{"compound": "rhombohedral LiCrC2O6", "space_group": "R-3", "system": "ion: Li, by: vacancy, directions: 1", "method": "r2SCAN+U (on a learned potential's structures, which DFT didn't relax again where its forces were small, with any size correction from that potential's own relaxations)", "migration energy for vacancy-mediated Li diffusion along the most favorable pathway [eV]": 1.98}
{"compound": "cubic Li2O", "space_group": "Fm-3m", "system": "ion: Li, by: vacancy, directions: 1", "method": "r2SCAN (on a learned potential's structures, which DFT didn't relax again where its forces were small, with any size correction from that potential's own relaxations)", "migration energy for vacancy-mediated Li diffusion along the most favorable pathway [eV]": 0.26}